Calculated properties

With HSE06 + spin-orbit coupling, we obtain for Al for Si in plane 2 (site 2, with 2 Ge and 2 Si as neighbours) at a contact of amorphous Ti0.50(Si,Ge)0.50 on Si0.5Ge0.5, sample 3 a dopant segregation energy referenced to the bulk of -0.789 eV and a change in electron Schottky barrier height of 0.197 eV.
Calculations on a-Ti₀.₅₀(Si,Ge)0.50/Si₀.₅Ge₀.₅ (contact sample 3, dopant: In on Ge, plane 4, site 3, NN: 3 Ge, 1 Si) with r2SCAN (VASP, relaxed) yield a dopant segregation energy referenced to the bulk of -0.0557 eV, a change in electron Schottky barrier height of 0.438 eV and a volume increase due to the dopant of 0.276 Å^3.
With PET-MAD (a learned potential, unrelaxed), we obtain for wide sample 1 of the contact of amorphous Ti₀.₅₀Si₀.₅₀ on silicon with Si replaced by P at plane 5, site 1 (4 Si neighbours) a dopant segregation energy referenced to the bulk of -0.0546 eV.
With r2SCAN (VASP, relaxed, spin orbit: False), we obtain for substitutional Sn on Si site 7 (7 Ti and 3 Si neighbors) in the film of the amorphous Ti₀.₆₂Si₀.₃₈/Si contact (sample 2) a dopant segregation energy referenced to the bulk of 0.989 eV, a change in electron Schottky barrier height of 0.00216 eV and a volume increase due to the dopant of 15.3 Å^3.
Calculations on substitutional As on the Si site (site 5, 8 Ti and 1 Ge neighbors) in the amorphous Ti₀.₆₂(Si,Ge)0.38 contact film on Si₀.₅Ge₀.₅ (sample 1) with HSE06 + spin-orbit coupling yield a dopant segregation energy referenced to the bulk of -1.48 eV and a change in electron Schottky barrier height of -0.0176 eV.
With PET-MAD (a learned potential, unrelaxed), we obtain for Sb for Si in plane 2 (site 2, with 1 Zr and 4 Si as neighbours) at a contact of amorphous Zr0.50Si0.50 on Si, sample 2 a dopant segregation energy referenced to the bulk of -0.526 eV.
With PET-MAD (a learned potential, unrelaxed), we obtain for the Si₀.₅Ge₀.₅/amorphous Ti₀.₅₀(Si,Ge)0.50 interface (sample 2) with Sb in place of Si at site 1 of layer 5 (neighboring atoms: 2 Ge and 2 Si) a dopant segregation energy referenced to the bulk of 0.038 eV.
Calculations on S substituting for Ge in the amorphous layer at the Ti₀.₅₀(Si,Ge)0.50/Si₀.₅Ge₀.₅ interface (site 19, coordinated by 7 Ti and 1 Si, wide sample 4) with PET-MAD (a learned potential, unrelaxed) yield a dopant segregation energy referenced to the bulk of -2.33 eV.